r²SCAN+rVV10 predicts that a surface Rh atom (bonded to 9 Rh, and to Cl of the adsorbate; level with the adsorbate-free surface's top heavy atom; one of 3 alike) beside the adsorbed product of the step TiCl4 → TiCl3* + Cl* on bare Rh(111) (coverage 1.01 per nm²) (remark: the product may have lower forms) has a smallest bond length d(Rh–Rh) of 2.63 Å, a length of the longest rhodium–rhodium bond of 2.76 Å and a Rh–Cl bond length to the adsorbate of 2.44 Å.